* SrPd₃P₂(201̄) slab (C2/m, monoclinic): r2SCAN specific surface energy 0.94 J/m²
* Ta₃Re (Fm3̄m, cubic): r2SCAN shear modulus μ 78 GPa, E-modulus 212 GPa
* ScNb₂O₆(111̄) slab (P2₁/c, monoclinic): r2SCAN electron work function 4.41 eV
* Hf₃CoGe₃ (C2/m, monoclinic): r2SCAN magnetic moment per atom 0.00 μB per atom
* CuIn₅S₈ thiospinel: HSE06, on the structure from r2SCAN+rVV10 ion-clamped dielectric constant from the HSE06 hybrid functional 6.72
* Fe₅Co(100) slab (P4/mmm, tetragonal): r2SCAN specific surface energy 2.64 J/m²
* Ga₂Te₃ (Cc, monoclinic): PBEsol-1/2 PBEsol energy gap with the DFT-1/2 self-energy correction 1.33 eV [lab value: Ga2Te3 (sphalerite type, F-43m): band gap = 1.1 eV]
* defect chalcopyrite HgAl₂S₄, element: S, hole: whole: r2SCAN, with a whole hole S K-edge energy at the first inflection point (full core hole) 2470.8 eV, energy of the first absorption maximum at the sulfur K edge in the full-core-hole (FCH) approximation 2473.0 eV, cross-section σ at the first sulfur K-edge NEXAFS peak with a full 1s hole 0.158 Mb, S K-edge XANES main peak position with a full core hole 2473.0 eV
* CuAl₃P₂Te₂(001) slab (P4̄m2, tetragonal): r2SCAN (remark: may be polar) specific surface energy 1.08 J/m²
* Cd3BeTe4 (I-42m): HSEsol magnetic moment per atom 0.00 μB per atom
* perovskite CaRhO₃: r2SCAN intermediate-to-maximum principal plasma frequency ratio 0.97, α_sol (flat surface) 64 %, daylight transmittance at a film thickness of 10 nm 31 %, plasmonic figure of merit −ε′/ε″ at 633 nm 0.00, R at 633 nm 41 %, polarised reflectance contrast ΔR at 633 nm 4 points
* Sn₂GeO₆ (P4₂/mnm, tetragonal): r2SCAN theoretical density 6.74 g/cm^3, formation energy with respect to competing phases 28 meV per atom, atomization energy per atom 4.87 eV per atom
* InZr₂Se₄ (P2/m, monoclinic): r2SCAN shear modulus μ 18 GPa, E-modulus 46 GPa
* Hf₄TiN₄ (I4/m, tetragonal): r2SCAN (remark: the magnetic order is undecided) magnetic moment per atom 0.05 μB per atom
* Hg₈In(010) slab (C2/m, monoclinic): r2SCAN+rVV10 electron work function 4.31 eV
* Zr₈C₄O₃ (R3̄m, rhombohedral): r2SCAN room-temperature resistivity 42.4 μΩ cm
* Cs2VCl6 (Fm-3m), (110) surface: r2SCAN specific surface energy 0.13 J/m²
* Ag₂W₂O₇ (P1̄, triclinic): DD-r2SCANH with spin-orbit coupling DD-r²SCANH direct–fundamental gap difference E_g,dir − E_g 0.08 eV
* Cs₅K₄Au (I4/m, tetragonal): r2SCAN (remark: the magnetic order is undecided) magnetic moment per atom 0.10 μB per atom
* Nb₂Co(101) slab (I4/mcm, tetragonal), without spin polarization: r2SCAN electron work function 4.10 eV
* HfZr₂N₄ (Pnma, orthorhombic): r2SCAN mean atomic volume 12.3 A^3/atom
* SrMgIn₃ (I4̄m2, tetragonal): r2SCAN mean atomic volume 27.9 A^3/atom
* Sb3AsTe6 (P21/m): G0W0@r2SCAN theoretical target G0W0 bandgap for the scissors-shifted spectrum 0.33 eV, theoretical E_g (G0W0) 0.33 eV
* RbAs (P2₁2₁2₁, orthorhombic): strained cells' levels (r2SCAN, without spin-orbit coupling) deformation potential constant E_1 for electrons 1.5 eV